DFT results

ωB97X-D3(BJ) predicts that gaseous IrOF (name: fluorooxoiridium) has a Ir-O distance of 1.636 Å, a Ir-F distance of 1.808 Å and a F-Ir-O angle of 180 degrees.

r2SCAN + defect scattering theory predicts that P in an interstitial position in niobium disilicide (P6_222, no. 180) (remark: not checked against measurements) has a residual resistivity in the dilute limit (averaged over directions) of 62.7 μΩ cm per at.%, a residual resistivity in the dilute limit (along a) of 77.0 μΩ cm per at.% and a residual resistivity in the dilute limit (along c) of 34.1 μΩ cm per at.%.

RPBE+D4 gives Al at the coherently matched interface of an h-BN bilayer with Cu(111) (0.66 nm² of interface per solute atom, surface cell ratio 1:1, relative rotation 0°, residual BN strain 0.7% / 0.7%) (remark: the same calculation in r2SCAN missed its lab check; an idealized interface, with no sites tried inside the BN; includes a transfer of charge that parted faces wouldn't have) a Rice-Wang change in the work of separation per solute atom (negative if embrittling) (solute on the BN fracture surface) of 3.81 eV.

transition-state theory on HSE06-D3(BJ)//r2SCAN+rVV10 gives the reaction O-H* + Ru(PhEt)(Et-chd) → O-Ru(PhEt)(Et-chd·H)* (Ru(PhEt)(Et-chd) = (1-ethyl-1,4-cyclohexadiene)(ethylbenzene)ruthenium) on SiOCH model surface of methylated a-SiO2 (2.8 Si-CH3/nm², 1.4 OH/nm²) (1.45 nm² supercell, gas pressure 10 Pa) (remark: r2SCAN+rVV10 missed its lab check on sticking probabilities; a lower path may exist; one patch of a glass that a learned potential made; the slab may have a lower form; with estimated vibrations) a log10 of the rate constant of the reaction from the adsorbed state in s⁻¹ (250 °C) of -1.9.

DD-RSH-CAM predicts that Li on Mg's site in MgAl2O4 spinel (Fd-3m) (remark: a lower state may be missing; the carriers may be the host's own; a charge may not be stable; a further charge may be stable; this method missed its lab check) has a highest stable charge of 1 e.

r2SCAN+rVV10 gives rock salt AlN with Zn on 4.17% of the cation sites and Si on 4.17% of the cation sites (stress-free, one quasi-random Al44Zn2Si2N48 cell) a mean Bader charge of Al of 2.54 e, a mean Bader charge of Si of 3.15 e, a mean Bader charge of Zn of 1.22 e and a mean Bader charge of N of -2.52 e.

HSE06 hybrid DFT predicts that Mn on Si's site in diamond cubic Si (Fd-3m) (remark: this method missed its lab check on levels) has an emission width at 300 K (hole capture at charge -1) of 0.21 eV.

r2SCAN meta-GGA predicts that a Zn atom (neighbours O at 1.92, 1.92, 1.92 and 2.27 Å; nearest metal Ga at 3.09 Å; 2.8 Å from the defect) at interstitial H (charge +1; as a hydroxyl; nearest metals In at 2.6 Å, In at 2.6 Å, Zn at 2.8 Å, Ga at 3.0 Å and Ga at 3.0 Å) in reduced-density amorphous InGaZnO4 (ρ = 5.53 g cm⁻³) (remark: such values missed their lab check; a learned potential made the glass) has a quadrupole coupling C_Q of ⁶⁷Zn of 32.4 MHz and a field-gradient asymmetry η of 0.19.

RPBE//rev-vdW-DF2 gives the NH2* + O* → NH* + OH* step on the (110) surface of RhAl with mixed Al/Rh termination an activation barrier from the separately adsorbed reactants of 1.19 eV.

r2SCAN meta-GGA predicts that a freestanding NW (wire axis ∥ [100], D = 0.46 nm) of titanium trialuminide (I4/mmm, no. 139) (D022 structure, 4 atoms per repeat, as Al3Ti) (remark: magnetic here, unlike the bulk, perhaps spuriously; functionals differ widely on its moments; another spin state competes) has a density of states at the Fermi level (broadened, with the Fermi level inside its gap) of 0.0214 states/(eV atom).

transition-state theory on rev-vdW-DF2//r2SCAN+rVV10 gives the reaction SbH3(g) → SbH2* + H* (dissociative adsorption; SbH2 goes to the Ge atom and H to the Si atom) at the two atoms of one dimer (bare Si and bare Ge) on otherwise hydrogen-covered silicon (001)-(2×1) surface (2.36 nm² supercell) (remark: r2SCAN+rVV10 missed its lab check on barriers) a log10 of the rate constant of crossing the barrier in s⁻¹ (from the adsorbed state, 800 °C) of 10.8 and a log10 of the rate constant of crossing the barrier in s⁻¹ (from the adsorbed state, 1000 °C) of 11.0.

RPBE//rev-vdW-DF2 gives the elementary step HCHO* → CH2* + O* on EtCp-covered Ru(0001) (1.9 EtCp nm⁻²) (supercell area of 1.59 nm²) (remark: the clean surface's cell may differ in width) an energy of the transition state less that on the clean surface, both relative to the gas of 0.55 eV.

rev-vdW-DF2//r2SCAN+rVV10 predicts that oxygen adatom on germanium (111) whose top-layer atoms each carry one hydrogen atom (0.80 adsorbates per nm²) (remark: not checked against measurements; at best metastable, as a reacted form is lower in r2SCAN+rVV10; a bond of the surface opens) has an adsorption energy (negative if bound) of -4.72 eV and an adsorption energy (against half a free O2 molecule) of -1.64 eV.

r2SCAN+rVV10//rev-vdW-DF2 predicts that the elementary step Al(CH3CH(CH2)CH3)2(Me-amd)* → Al(CH3CH(CH2)CH3)(Me-amd)* + CH3CH(CH2)CH3* over CoAl(110) with mixed Al/Co termination (Me-amd: N,N'-dimethylacetamidinate) (remark: the same calculation in rev-vdW-DF2 missed its lab check; the saddle has no imaginary mode on a rigid slab; the slab's lower magnetic state isn't used) has an energy of the transition state relative to the gas-phase reactant of -2.08 eV.

PBEsol ΔSCF on r2SCAN geometries predicts that an O atom (bonded to 1 Ti at 1.93 Å and 2 Hf at 2.04 to 2.08 Å; 2.1 Å into the monoclinic HfO2(010) from the electrode's outer plane) in a stack of monoclinic HfO2(010) sandwiched between TiN(001) electrodes with an excess of 7.5 O atoms/nm² (remark: atoms' shifts narrowly missed their lab check; one small model of the interface; the oxide's binding energies are probably too high) has a core-level O 1s binding energy (from the Fermi level, calibrated to one measured line) of 530.07 eV.

CCSD(T)//ωB97X-D3(BJ) predicts that SiHFCl⁻ formation by electron attachment to gas-phase SiHFClBr with loss of a neutral bromine atom (remark: not checked against measurements) has a thermochemical threshold energy at 0 K of 2.04 eV.

PBE0-D3(BJ)/SMD//B3LYP-D4 with no outer waters gives the aqueous conversion of [Mn(C3H4N2)(OH)(H2O)4]⁺ (octahedral, sextet, ligand bound by 1 ring N, protonated at ring N) to [Mn(C3H3N2)(H2O)5]⁺ (octahedral, sextet, ligand bound by 1 ring N) (balanced by liquid water; ligand, in any protonation state: pyrazole) (remark: not checked against measurements) a standard Gibbs energy change at 25 °C of 1.0 kJ/mol.

r2SCAN on HSE06 geometries gives H in an interstitial position adjacent to N in an interstitial position in monoclinic hafnium dioxide (P2_1/c, no. 14) (charge -1, spin 1/2, about C1 symmetry, nucleus: N with 1 H at 1.01 Å and 3 Hf at 2.21 to 2.32 Å, part of the defect and with the most spin) (remark: this charge is never the stable one; in a test radical the isotropic part was over 25% off the all-electron value) an isotropic ¹⁴N hyperfine coupling a of 42.7 MHz and an axial ¹⁴N hyperfine coupling b (A∥ = a + 2b) of 30.5 MHz.

rev-vdW-DF2 gives substitutional Ru at the Cu site 1.0 Å below the Al-terminated θ-CuAl2(001) surface (remark: this method missed its lab check on pure metals) a substitution energy (Ru taken from solid Ru, Cu returned to solid Cu) of -1.10 eV and a segregation energy (from the like site 3.5 Å deep, negative if this site is favored) of -0.14 eV.

ωB97M-V//ωB97X-D3(BJ) gives the gas-phase dissociative ionization e⁻ + V(OiPr)3 → V(OiPr)2⁺ + OiPr + 2 e⁻ (remark: not checked against measurements) a thermochemical threshold energy at 0 K of 10.38 eV.

RPBE + dilute-defect thermodynamics predicts that Al5Mo (R-3c) (0.2 at.% excess Al) (remark: the same calculation in r2SCAN missed its lab check on diffusion in compounds; a lower path may exist) has an effective activation energy at 300 °C of diffusion by the Al interstitial, formation plus migration (along c) of 4.52 eV and an effective activation energy at 300 °C of diffusion by the Mo interstitial, formation plus migration (along c) of 7.52 eV.

RPBE on rescaled r2SCAN geometries predicts that a freestanding NW (wire axis ∥ [100], D = 2.35 nm) of aluminium (Fm-3m, no. 225) (109 atoms/cell, 300 K, I ∥ wire axis) (remark: not checked against measurements; the k-mesh may miscount a channel) has a ballistic conductance (Fermi level shifted by -0.2 eV) of 64.4 G₀, a ballistic conductance (Fermi level shifted by -0.1 eV) of 64.1 G₀, a ballistic conductance (Fermi level shifted by +0.1 eV) of 61.8 G₀ and a ballistic conductance (Fermi level shifted by +0.2 eV) of 58.9 G₀.

scalar-relativistic r2SCAN predicts that the Al–Pt pair (neutral atoms, isolated) (in the lowest electronic state located) has an energy of the next electron configuration found above the lowest (0.25 Å apart) of 0.29 eV, an energy of the next electron configuration found above the lowest (0.35 Å apart) of 0.78 eV, an energy of the next electron configuration found above the lowest (0.4 Å apart) of 0.92 eV, an energy of the next electron configuration found above the lowest (0.45 Å apart) of 0.61 eV, an energy of the next electron configuration found above the lowest (0.5 Å apart) of 0.27 eV and an energy of the next electron configuration found above the lowest (0.7 Å apart) of 0.91 eV.

HSE06 on r2SCAN geometries predicts that a Ga atom (bonded to 4 O; 3.51 Å from the defect) at an O vacancy (charge +2; the missing O was bonded to 4 Ga; nearest metals Ga at 1.9 Å, Ga at 2.1 Å, Ga at 2.4 Å, Ga at 2.6 Å and Ga at 3.1 Å) in Ga2O3 in the amorphous phase (remark: such values missed their lab check; a learned potential made the glass) has a quadrupole coupling C_Q of ⁷¹Ga of -16.3 MHz.